Calculated properties

Q: What does DD-PBE0 on HSE06 geometries give for a defect pair of substitutional Al on the Hf site and substitutional F on the O site in o-HfO₂ [No. 29] (charge -1, spin 1/2, on the O site with 3 Hf at a mean 2.10 Å, about C1 symmetry, nucleus: Hf with 7 O at 2.05 to 2.28 Å, 3.24 Å from the atom with the most spin) (remark: this charge is never the stable one; the electron may be partly the host's own)?
A: The net spin within the atom's Voronoi cell is 0.215 electrons.

Task: estimate the r2SCAN on HSE06 geometries result for substitutional Au on the Si site in 4H-CSi (4H polytype, charge -2, spin 1/2, on the hexagonal site of Si, about Cs symmetry, nucleus: Si with 4 C at 1.84 to 1.90 Å, 3.07 Å from the atom with the most spin, mean of 2 alike).
Answer: net spin within the atom's Voronoi cell 0.018 electrons